First-principles data

Compound & Space group & System & Functional & Remark & Mean distance to the nearest neighbour [Å] & Distance between the film's outermost nuclei [Å] & Shortest distance between two atoms [Å] \\
\hline
Ca2AgSi & Amm2 & (010) surface, 3.9 Å film & PBE & - & 2.775 & 2.977 & 2.589 \\
ordered Sc$_{0.5}$Al$_{0.5}$N(11-20) surface & P3m1 & slab thickness = 5.0 Å & r2SCAN & - & 1.889 & 3.488 & 1.807 \\
IrPtSi$_2$(001) surface & P2$_1$/m & slab thickness = 18.1 Å & PBEsol & - & 2.396 & 16.69 & 2.375 \\
FeSb$_2$(001) surface & Pnnm & slab thickness = 6.2 Å & PBEsol & doubtful & 2.439 & 4.522 & 2.418 \\